First-principles data

compound & space group & system & functional & result \\
\hline
HfTaN2 & Amm2 & Hf-site Zr (site 2 of 2), dopant: Zr, 8.33% & PBEsol & unit-cell parameter a 5.480 Å; unit-cell parameter b 9.087 Å; unit-cell parameter c 5.251 Å; average of the 6 shortest interatomic distances from the doping site 2.249 Å; relative change in volume per atom 0.117 % \\
CrSiTe3 (chromium silicon telluride) & R-3 & 2D slab, 2 layers thick & vdW-DF-cx & net magnetization 0.60 μ_B/atom \\
TiTaSi4 & Amm2 & - & PBEsol & atomic volume 14.3 Å³/atom \\
PbSnSSe & R3m & (11-20) face, t_film = 6.4 Å & PBE & surface energy per unit area 0.35 J/m^2 \\